First-principles data

Formula; Symmetry; System; Theory; Remark; Result
zinc-blende GeSi; F-43m; vanadium (V, which isn't a vacancy) on Ge's site; r2SCAN; this charge state isn't settled; vanadium Bader net charge at a total defect charge of 0 0.93 e
α-Sb2Te3; -; vanadium-for-antimony substitution; r2SCAN+rVV10; -; vanadium Bader net charge at a total defect charge of -1 1.07 e